Calculated properties

* Ta4MoSe10 [Cm]: r²SCAN+D3(BJ) density of states within about 0.4 eV of the Fermi level 0.521 states/eV per atom